r²SCAN+rVV10 run on ordered In1.25Al0.75Te3 (P1) finished: compression modulus = 26 GPa